Computed values

fluorine-terminated bixbyite-type In2O3(111) with a F surface density of 3.4 nm⁻², reaction In* + 3 F* + 3 CH3OH(g) → In vacancy + In(OCH3)3(g) + 3 HF(g) at a top In atom (originally bonded to 3 O and 3 F), 1.78 nm² cell by rev-vdW-DF2//r²SCAN+rVV10 (remark: r2SCAN+rVV10 missed its lab check on which materials etch) => overall reaction energy, normalized per atom removed 6.47 eV
amorphous-phase AlF3, reaction Al* + 3 F* + 2 HBr(g) → Al vacancy + AlFBr2(g) + 2 HF(g) at a top Al atom (originally bonded to 5 F), 1.39 nm² cell by r²SCAN+rVV10 (remark: this method missed its lab check on which materials etch; one site of one small amorphous model) => overall reaction energy, normalized per atom removed 4.83 eV